First-principles data

At the PBEsol+D3 level, calcite-type MgCO$_{3}$ shows a computed smallest direct gap of 5.609 eV.
At the PBEsol level, Hf$_{2}$SnSiO$_{8}$ [No. 119] (+4.5% (100) biaxial strain) shows a computed smallest direct gap of 2.778 eV.
At the PBE level, LaScNb2O8 [C2] shows a computed smallest direct gap of 3.436 eV.
At the HSE06+D3(BJ) level, a two-dimensional (2D) nanosheet of Au$_{2}$AlGaSe$_{2}$Te$_{2}$ shows a computed smallest direct gap of 0.877 eV.
At the LDA level, Ga$_{3}$AlIn$_{2}$N$_{6}$ [No. 157] (+3% [1$\bar{1}$00] uniaxial strain) shows a computed smallest direct gap of 1.156 eV.
At the GW (G₀W₀@PBE) level, cubic perovskite PbTiO$_{3}$ shows a computed smallest direct gap of 3.064 eV.
According to PBEsol, GeTi$_{3}$O$_{8}$ [No. 149] (-1.5% [0001] uniaxial strain) has a computed smallest direct gap of 3.610 eV.
According to PBEsol, LaPb$_{2}$TaO$_{6}$ [No. 148] has a computed smallest direct gap of 2.734 eV.